{"compound": "pristine C54 TiSi2(001)", "system": "surface Ti atom (bonded to 7 Si, and to O of the adsorbate; 0.1 Å below the adsorbate-free surface's top heavy atom) beside reacted O3 (split into 3 × O (on Si and Ti)), at a coverage of 0.64/nm²", "method": "RPBE ΔSCF on r2SCAN+rVV10 geometries", "remark": "its lab check passed, but had no case like this; the thin slab distorts; the surface is metastable, as it has a lower form; other products may be lower", "Ti 2p3/2 core-level shift with respect to the substrate line [eV]": 0.36}
{"compound": "bare TiN(100)", "system": "surface Ti atom (bonded to 5 N, and to O of the adsorbate; level with the adsorbate-free surface's top heavy atom; one of 2 alike) beside intact adsorbed CO2, coverage 0.86 per nm²", "method": "r2SCAN ΔSCF on r2SCAN+rVV10 geometries", "remark": "its lab check passed, but had no case like this", "Ti 2p3/2 core-level shift with respect to the substrate line [eV]": 0.31, "Ti 2p3/2 initial-state shift vs. the substrate line [eV]": 0.44, "final-state contribution to the Ti 2p3/2 core-level shift relative to the substrate peak [eV]": -0.13}